Simulation summary

Ta₂Ge₃Si(21̄1̄2) surface in P3₁12 by r2SCAN meta-GGA → work function Φ 4.4 eV
Ca3IrN in Cmcm by r2SCAN meta-GGA → formation energy per atom -0.6 eV per atom
La3BC2N in Cmcm, (010) surface by DFT (PBEsol) → surface energy per unit area 0.8 J/m²
Ti₂ZrN₃ in P3̄m1 by r2SCAN meta-GGA → magnetic moment 0.0 μB/atom